compound	case	theory	remark	switching barrier [meV per formula unit]
wurtzite AlN with Sc on 25% of the cation sites	(0001) film at +2% biaxial strain, one quasi-random Al36Sc12N48 cell, lowest unconstrained path found for polarization reversal in 48 formula units	PBEsol	not checked against measurements	60.0